Task: estimate the r2SCAN+U result for CoMg3O4 (Pm-3m, no. 221).
Answer: theoretical density 4.33 g cm⁻³ and E_compound − E_competing phases -2 meV atom⁻¹